DFT results

We ran r2SCAN on K6Ti2O7 [P2_1/c] and found that its E_above_hull is 3 meV atom⁻¹, its cohesive energy is 4.71 eV atom⁻¹ and its mass per unit volume is 2.57 g cm⁻³.
When C9H10AsNO4 [P-1] is calculated with r²SCAN+rVV10 shifted to the HSE06 gap, the lowest photon energy with direct absorption coefficient α_dir ≥ 1 μm⁻¹ is 3.99 eV, the computed optical absorption onset relative to E_g is 0.01 eV, the lowest photon energy with direct absorption coefficient α_dir ≥ 10 μm⁻¹ is 3.99 eV, the α_direct at λ = 589 nm is 0.00 per μm and the maximum theoretical PV efficiency for a 0.5-micrometer-thick absorber (direct absorption only) is 0.0 %.